Simulation summary

compound; case; method; remark; permanent energy change from the Ar impact (relaxed slab with the Ar and any ejected species at rest, vs. untouched slab and free projectile) [eV]
amorphous SiO2 with 1.4 free OH per nm²; one impact of a neutral 50 eV Ar atom, incident at 55° from the normal, on a line that passes 1.36 Å from O 3.6 Å below the top and 1.60 Å from O 4.2 Å below the top, slab at 0 K; r²SCAN+rVV10 on r²SCAN geometries; "not checked against measurements; a longer run might end differently; one trajectory, not a mean; a learned potential made the glass"; 5.11